amorphous SiO2 substrate (OH coverage 4.1 nm⁻²) on which Mo(CO)6 has reacted to give surface-bound Mo(CO)5 and free CO, H2 adsorbed, cell footprint 1.45 nm² by rev-vdW-DF2//r2SCAN+rVV10 (remark: not checked against measurements; one patch of a glass that a learned potential made; the slab has a lower form) -> adsorption energy for molecular (undissociated) adsorption, negative if favorable -0.12 eV